W$_2$C (P$\bar{3}$1m), Os impurity, rich limits set by the pure elements or spontaneous vacancies, ignoring other compounds by r2SCAN (remark: not checked against measurements) → activation energy for interstitial diffusion at equilibrium under W-rich conditions, referenced to the most stable site 5.50 eV, activation energy for interstitial diffusion at equilibrium under C-rich conditions, referenced to the most stable site 5.54 eV
Ni$_3$Si (Pm$\bar{3}$m), Na impurity, rich limits set by the pure elements or spontaneous vacancies, ignoring other compounds by PBEsol on r2SCAN geometries (remark: not checked against measurements) → activation energy for interstitial diffusion at equilibrium under Ni-rich conditions, referenced to the most stable site 5.58 eV, activation energy for interstitial diffusion at equilibrium under Si-rich conditions, referenced to the most stable site 5.42 eV
ZrC (Fm-3m), dissolved Mo, rich limits set by the pure elements or spontaneous vacancies, ignoring other compounds by optB86b-vdW on r2SCAN geometries (remark: not checked against measurements) → activation energy for interstitial diffusion at equilibrium under Zr-rich conditions, referenced to the most stable site 8.16 eV, activation energy for interstitial diffusion at equilibrium under C-rich conditions, referenced to the most stable site 9.34 eV
NbN (P$\bar{6}$m2), Os impurity, rich limits set by the pure elements or spontaneous vacancies, ignoring other compounds by PBEsol on r2SCAN geometries (remark: not checked against measurements) → activation energy for interstitial diffusion at equilibrium under Nb-rich conditions, referenced to the most stable site 8.76 eV, activation energy for interstitial diffusion at equilibrium under N-rich conditions, referenced to the most stable site 11.42 eV